DFT results

crystal, symmetry, case, method, remark, result
amorphous In-Ga oxide (In:Ga = 3:1), -, "In atom (bonded to 5 O; 3.86 Å from the defect) at an O vacancy (charge +2; the missing O was bonded to 4 In; nearest metals In at 2.4 Å, In at 2.5 Å, In at 2.6 Å, In at 3.1 Å and In at 3.2 Å)", HSE06 on r2SCAN geometries, "such values missed their lab check, which had only other elements; a learned potential made the glass; includes a lasting rearrangement of the glass", QCC C_Q for In-115 269 MHz
SiH3OC(CH3)(CHC(CH3)(O))/NiSi(111) (Ni/Si termination), -, -, r2SCAN+rVV10//rev-vdW-DF2, "the same calculation in rev-vdW-DF2 missed its lab check on binding energies; a lower, chelated state may have been missed", "ΔG_ads (harmonic approximation, 200 °C, 10 Pa) -0.89 eV; ΔG_ads (harmonic approximation, 300 °C, 10 Pa) -0.59 eV; ΔG_ads (harmonic approximation, 400 °C, 10 Pa) -0.28 eV"
surface reaction between AlH3Cl* and IrCl2* giving AlH2Cl* and IrHCl2* on iridium (111), -, -, harmonic transition-state theory on rev-vdW-DF2, "this method missed its lab check on barriers; a bond is so stretched that an adsorbate may be little more than its pieces; the barrier may be far too high, as the path may not begin at the reactant's lowest pose; only an estimate, as no saddle converged", "log10(k_f/s⁻¹) at 200 °C, per site at unit coverages 7.6; log10(k_f/s⁻¹) at 300 °C, per site at unit coverages 8.4; log10(k_f/s⁻¹) at 400 °C, per site at unit coverages 9.0; common logarithm of the rate constant of the back reaction in s⁻¹ per site, at 300 °C and unit coverages 8.2"
isolated Be⁰–Ba⁰ atom pair, -, "spin-polarized (unrestricted), lowest state found", scalar-relativistic CCSD(T), unlike r2SCAN's, excess of α over β electrons at an interatomic distance of 0.2 Å 2
gaseous Pt(MeCp), -, name: (methylcyclopentadienyl)platinum, binary-encounter-Bethe (BEB) theory on Hartree-Fock orbitals with an ωB97M-V threshold, not checked against measurements; Hartree-Fock's electronic state may differ from DFT's, maximum of the total ionization cross section σ_ion(E) for electron collisions 21.0 Å²; electron impact energy at maximum σ_ion 72 eV
LaOs2B2, Fddd, "r2SCAN-relaxed structure, a < b < c", r2SCAN, -, areal ballistic conductance for transport normal to the (001) plane 0.321 ×10¹⁵ S/m²; areal ballistic conductance for transport normal to the (100) plane 0.196 ×10¹⁵ S/m²; areal ballistic conductance for transport normal to the (010) plane 0.335 ×10¹⁵ S/m²; areal ballistic conductance for transport normal to the (110) plane 0.251 ×10¹⁵ S/m²; areal ballistic conductance for transport normal to the (101) plane 0.263 ×10¹⁵ S/m²; areal ballistic conductance for transport normal to the (011) plane 0.343 ×10¹⁵ S/m²
gaseous SnCl(NH2)3, -, -, PBE0-D3(BJ), -, "dipole moment of the molecule, μ 0.46 D; E_HOMO -7.79 eV; theoretical frontier orbital energy gap 6.60 eV; ZPE 203.5 kJ/mol; standard entropy S° at 298 K 396 J/(mol K); calculated harmonic wavenumber of the strongest IR absorption band 557 cm^-1"
c-Si, -, "H–Pd complex (H_i–Pd_Si), M_tot = 0 μ_B at q = +1, M_tot = 1 μ_B at q = 0", HSE06, -, (1+/0) donor level above the valence band 0.44 eV; (1+/0) donor level below the conduction band 0.70 eV
Ga2O3 (amorphous), -, "Ga atom (bonded to 5 O; 3.14 Å from the defect) at interstitial H (charge -1; as H on metal; nearest metals Ga at 1.5 Å, Ga at 2.7 Å, Ga at 2.9 Å, Ga at 3.1 Å and Ga at 3.4 Å)", LAK on r2SCAN geometries, such values missed their lab check; a learned potential made the glass; usually not the lowest form at this charge, C_Q (e²qQ/h) of ⁷¹Ga -6.5 MHz
amorphous Al2O3 with 7.2 OH per nm², -, "Cl atom (bonded to Zr; one of 3 alike) of intact adsorbed ZrCl4, coverage 0.90 per nm²", r2SCAN ΔSCF on r2SCAN+rVV10 geometries, "not checked against measurements; one small patch, and a learned potential made the glass; the surface is metastable, as it has a lower form; a bond of the surface opens", "E_B(Cl 2p3/2) − E_B(Cl 2p3/2, Cl bonded to Zr in ZrCl4 gas) -2.95 eV; initial-state contribution to the Cl 2p3/2 core-level shift relative to Cl bonded to Zr in gas-phase ZrCl4 -2.06 eV; final-state relaxation contribution to the Cl 2p3/2 chemical shift from chlorine bonded to zirconium in the free ZrCl4 molecule -0.89 eV"
TiN, Fm-3m, He diffusing interstitially, r2SCAN+rVV10 + harmonic transition-state theory on rescaled r2SCAN geometries and vibrations, "not checked against measurements; most of the impurity would be trapped at vacancies, so a measured diffusivity would be lower", base-10 logarithm of the diffusivity D (m²/s) at 100 °C -17.5; base-10 logarithm of the diffusivity D (m²/s) at 400 °C -12.4; base-10 logarithm of the diffusivity D (m²/s) at 800 °C -10.1; Arrhenius activation energy E_a of diffusion at 400 °C 0.84 eV; log10 of the diffusion pre-exponential factor D_0 (m²/s) at 400 °C -6.1
a-SiO2 slab with 4.1 surface OH per nm², -, "reaction Si(nBu)(OH)3 → C4H11O3Si* + H* (by O-H scission, opening one of the surface's Si-O bonds; Si(nBu)(OH)3 = butyltrihydroxysilane), surface cell area 1.45 nm²", optB88-vdW//r2SCAN+rVV10, not checked against measurements; one patch of a glass that a learned potential made; the slab has a lower form, "E(adsorbed products) − E(separated reactants), with the surface annealed -1.77 eV"
argutite (GeO2), -, "substitutional W on the Ge site, charge state +2", r2SCAN, such values missed their lab check, "initial-state ΔE_B(O 1s) w.r.t. perfect crystal (avg. of 2 atoms at r = 1.9 Å from defect center, lower-valued of 2 site types at this r) 1.38 eV; mean O 1s BE shift vs. defect-free bulk in the initial-state approximation (4 atoms 1.9 Å from the defect centre, higher-valued of 2 groups at this distance) 1.49 eV; initial-state chemical shift of the Ge 2p binding energy with respect to the defect-free host, averaged over 2 atoms located 3.0 Å from the center of the defect 0.92 eV; initial-state chemical shift of the O 1s binding energy with respect to the defect-free host, averaged over 4 atoms located 3.3 Å from the center of the defect 0.58 eV; initial-state chemical shift of the O 1s binding energy with respect to the defect-free host, averaged over 3 atoms located 3.4 Å from the center of the defect 0.69 eV"
a-TiO2 slab with 4.1 surface OH per nm², -, "reaction O-H* + Ru(EtCp)(dmpd) → O-Ru(dmpd)* + EtCpH (Ru(EtCp)(dmpd) = (2,4-dimethylpentadienyl)(ethylcyclopentadienyl)ruthenium), A = 1.46 nm², P = 10 Pa", transition-state theory on rev-vdW-DF2//r2SCAN+rVV10, this method missed its lab check on sticking probabilities; one patch of a glass that a learned potential made; with estimated vibrations, base-10 logarithm of the unimolecular rate constant from the adsorbed state in s⁻¹ at 250 °C -3.1
yttrium-doped wurtzite Al0.75Sc0.25N (12.5% of cation sites), -, "0 GPa, Al30Sc12Y6N48 quasirandom supercell, single configuration", PBEsol, the same calculation in r2SCAN+rVV10 missed its lab check, k_t² 23.4 %
TiSi2, Cmcm, platinum displaced off-center from the titanium lattice site, r2SCAN, -, relaxation volume in a 216-site supercell 7.6 Å3; minimum interatomic distance between the defect atom and Si 2.30 Å; displacement of the Pt defect atom from its site center 0.75 Å; QTAIM charge of the Pt defect atom -1.62 e